DFT results

| formula | system | method | remark | quadrupole coupling C_Q of ¹⁷O [MHz] |
|---|---|---|---|---|
| amorphous InGaZnO4 | O atom (bonded to 2 In and 1 Ga; 3.25 Å from the defect) at an O vacancy holding two H (charge +2; as one H on metal and a hydroxyl; the missing O was bonded to 2 In and 1 Zn; nearest metals In at 2.0 Å, In at 2.3 Å, Zn at 2.7 Å, Ga at 3.4 Å and Ga at 3.6 Å) | LAK on r²SCAN geometries | such values missed their lab check; a learned potential made the glass; the structure isn't a minimum in HSE06 | 4.15 |